Ti₂I₃Br in Pmn2₁
functional: r2SCAN+U+rVV10
energy above the ground-state hull: 10 meV/atom
mass density: 4.67 g/cc
heat of formation with spin-orbit effects included: -1.106 eV per atom

Sr₂PtSi₂ in C2/m
functional: r²SCAN
Sr 4d PDOS at EF (states/eV/Sr atom): 0.42
Pt 5d PDOS at EF (states/eV/Pt atom): 0.27
Si 3p PDOS at EF (states/eV/Si atom): 0.49

LaYGe2 in Pmc21
functional: r²SCAN
avg. Bader charge (La): 1.25 e
avg. Bader charge (Y): 1.51 e
avg. Bader charge (Ge): -1.38 e

Ca3MgAl8 in R3m
functional: r²SCAN
bare Drude plasma energy: 5.97 eV
lowest of the three principal unscreened plasma energies: 5.77 eV
lowest plasmon energy ħω_pl: 13.49 eV
plasmonic quality factor −ε1/ε2 at 633 nm: 0.46
total solar absorptance of an opaque surface: 30 %
light transmittance τv of a 10 nm layer: 21 %

Hf₆Si₂P in P6̄2m
functional: r²SCAN
shear modulus G: 92.9 GPa
elastic modulus: 231 GPa
Poisson ratio (ν): 0.25
mass density: 11.6 g/cc
bulk modulus B: 151 GPa
universal anisotropy index A^U: 0.21

Bi₂FeGaO₆ in Cm
functional: r2SCAN+U
separation of the two highest valence bands in the VBM spin channel: 0.00 eV

Y₂PdTe₃ in Pnma
functional: r2SCAN+rVV10 shifted to the HSE06 gap
n(0): 3.74
high-frequency dielectric constant ε∞: 14.0
real part of the complex refractive index at 589 nm: 4.10
optical birefringence (λ → ∞): 0.279
refractive-index anisotropy at 589 nm: 0.578
lowest photon energy with direct absorption coefficient α_dir ≥ 1 μm⁻¹: 0.88 eV

Hf2Ni2AlBi in I-42d
functional: r2SCAN with spin–orbit coupling
valence-band spin-splitting energy: 0.00 meV
spin-splitting energy ΔE (CB): 0.00 meV
conduction-band spin-splitting constant α: 0.17 eV Å

Hf₃Zr₃FeAl₂ in P6̄2m
functional: r²SCAN
density of states at the Fermi level: 0.98 per eV per atom

SrAg₃Rh₄O₁₂ in Im3̄
functional: r²SCAN
Js: 0.041 T
spin polarization at the Fermi level: -55 %

ZrGeSb in P4/nmm
functional: r²SCAN
Zr 4d PDOS per atom integrated over occupied states: 3.2
barycentre of the filled part of the Zr 4d band referenced to the Fermi energy: -2.00 eV
Ge 4s PDOS per atom integrated over occupied states: 1.4
barycentre of the filled part of the Ge 4s band referenced to the Fermi energy: -8.32 eV
Ge 4p PDOS per atom integrated over occupied states: 2.7
barycentre of the filled part of the Ge 4p band referenced to the Fermi energy: -2.93 eV

RhPSe in Pmn2₁
functional: r²SCAN
ΔE(VB1–VB2): 0.45 eV

Ag5Br2F5 in P-1
functional: HSE
calculated E_gap: 0.55 eV

Ag₄Ga₃Al in C2/m
functional: r²SCAN
density of states at the Fermi level: 0.30 per eV per atom

Sr₃Ag₃Al₈ in Immm
functional: r²SCAN
avg. Bader vol. (Sr): 18.9 Å^3
avg. Bader vol. (Ag): 26.0 Å^3
avg. Bader vol. (Al): 21.2 Å^3

Ca₅Pd₄In in P4/mmm
functional: r²SCAN
imaginary part of the dielectric constant due to interband transitions at 0.5 eV: 37
imaginary part of the dielectric constant due to interband transitions at 0.75 eV: 35
imaginary part of the dielectric constant due to interband transitions at 1 eV: 42
imaginary part of the dielectric constant due to interband transitions at 1.25 eV: 28
imaginary part of the dielectric constant due to interband transitions at 1.5 eV: 14
imaginary part of the dielectric constant due to interband transitions at 2 eV: 7.0

Cu₂MnGaSe₄ in I4̄
functional: r²SCAN
bulk elastic modulus: 65 GPa

Ac₃Ta₂N₅S₂ in I4/mmm
functional: r²SCAN
avg. Bader charge (Ac): 2.09 e
avg. Bader charge (Ta): 2.57 e
avg. Bader charge (N): -1.73 e
avg. Bader charge (S): -1.37 e

HfZn₂Sn in P4/mmm
functional: r²SCAN
real part of the dielectric function at 633 nm: 9.1
imaginary part of the relative permittivity at 633 nm: 23

RuPt₄ in I4/m
functional: r²SCAN
bare Drude plasma energy: 5.43 eV
lowest of the three principal unscreened plasma energies: 5.34 eV
plasmonic quality factor −ε1/ε2 at 633 nm: 1.0
total solar absorptance of an opaque surface: 19 %
light transmittance τv of a 10 nm layer: 13 %
spectral width of the hyperbolic regime: 0.00 eV

TiNi₉Ge₂ in P4/mmm
functional: r²SCAN
density of states at the Fermi level: 0.44 per eV per atom

Ca2TiO4 in I4/mmm
functional: r²SCAN
C11: 297 GPa
C12: 65.5 GPa
C13: 95.7 GPa
C33: 288 GPa
C44: 86.5 GPa
C66: 77.9 GPa

Sr₃Ga₂Ge₄ in C2/m
functional: r²SCAN
EFG Vzz (Ga): 5.73 ×10²¹ V/m²
EFG asymmetry (Ga): 0.89
Ga quadrupolar coupling magnitude: 23.7 MHz
highest-frequency Ga NQR line: 13.3 MHz

TiNbGe in P4/nmm
functional: r²SCAN
calculated E_gap: 0.00 eV